Computed values

Q: What does r²SCAN give for Sc3Ni2Al3 intermetallic (P-62m)?
A: The density is 4.06 g/cm³, the cohesive energy is 4.54 eV/atom and the states at Fermi level is 0.59 per eV per atom.

Q: What does r²SCAN give for the (001) surface plane of lanthanum nickel germanide La3Ni2Ge2 (Immm) (spin-unpolarized)?
A: The work function is 2.48 eV.

Q: What does the RPA on the bulk modulus (on r2SCAN's orbitals) give for ScGa3N4 (Cm)?
A: The bulk modulus by the RPA is 176.5 GPa.

Q: What does HSE06 with spin-orbit coupling give for Zr2CuSb3 (P-4m2)?
A: The calculated band gap is 0.00 eV.